First-principles data

Σ11(332)[1-10] symmetric tilt GB in fcc Cu by r²SCAN (remark: not checked against measurements) -> work of separation 2.65 J/m²
the Σ43 (761)[-111] symmetric tilt grain boundary in bcc W by r²SCAN (remark: not checked against measurements) -> work of separation 5.21 J/m²
the bcc Mo(110) / 3.6 Si atoms per nm² / bcc Mo(110) junction, listed from the bottom up, close-packed rows parallel by GGA-PBEsol (remark: the same calculation in r2SCAN missed its lab check; an idealized interface; the parted faces rebuild) -> work of separation (at the weakest cut) 5.66 J/m²